At the DD-PBE0 on HSE06 geometries level, the P_{N}–P_{N} pair in gallium(III) nitride (GaN) (charge +1, spin 1/2, about Cs symmetry, nucleus: Ga with 3 N at 1.92 to 1.93 Å and 1 P at 2.23 Å, 2.23 Å from the atom with the most spin, mean of 2 alike) (remark: this charge is never the stable one) shows a ⁶⁹Ga quadrupole coupling constant of 10.0 MHz and a Voronoi atomic spin population ρ of 0.001 electrons.